Simulation summary

When tetragonal ordered Ge2.5Si0.5N4 (I-4) (shear strain of +2.25% between the [100] and [001] directions) is calculated with r²SCAN, the lowest optical phonon at the zone centre (negative if imaginary) is 162.1 cm⁻¹, the mean electronic relative permittivity is 5.134 and the long-wavelength refractive index (mean over directions) is 2.266.